gas-phase dipolar dissociation SiH$_{3}$(NiPr$_{2}$) + e⁻ → SiH$_{3}$⁻ + NiPr$_{2}$⁺ (rearranged) + e⁻
functional: r2SCAN-D4//ωB97X-D3(BJ)
remark: not checked against measurements
thermochemical threshold energy at 0 K: 7.35 eV